## gaseous (SiF3)2O, name: hexafluorodisiloxane
binary-encounter-Bethe (BEB) theory on Hartree-Fock orbitals with an ωB97M-V threshold results
remark: not checked against measurements
incident electron energy at maximum ionization cross section: 122 eV

## gaseous disilazane
binary-encounter-Bethe (BEB) theory on Hartree-Fock orbitals with an ωB97M-V threshold results
remark: not checked against measurements
incident electron energy at maximum ionization cross section: 66 eV

## gaseous CH3CHFCH3, name: 2-fluoropropane
binary-encounter-Bethe (BEB) theory on Hartree-Fock orbitals with an ωB97M-V threshold results
remark: not checked against measurements; its ionization threshold is unsure
incident electron energy at maximum ionization cross section: 87 eV

## gaseous CFCl2, name: dichlorofluoromethyl radical
binary-encounter-Bethe (BEB) theory on Hartree-Fock orbitals with an ωB97M-V threshold results
remark: not checked against measurements
incident electron energy at maximum ionization cross section: 82 eV

## gaseous HMe-amd, name: N,N'-dimethylacetamidine
binary-encounter-Bethe (BEB) theory on Hartree-Fock orbitals with an ωB97M-V threshold results
remark: not checked against measurements
incident electron energy at maximum ionization cross section: 78 eV

## gaseous SCl, name: sulfur monochloride
binary-encounter-Bethe (BEB) theory on Hartree-Fock orbitals with an ωB97M-V threshold results
remark: not checked against measurements
incident electron energy at maximum ionization cross section: 67 eV